First-principles data

InGaZnO₄ (amorphous, low density, 5.53 g/cm³), O atom (bonded to 1 In, 1 Ga and 2 Zn at 1.85 to 2.14 Å), pristine structure from quench run 3 by DFT-r2SCAN (remark: such values missed their lab check; a learned potential made the glass) → ¹⁷O quadrupole coupling constant (C_Q) -2.04 MHz, EFG tensor asymmetry 0.76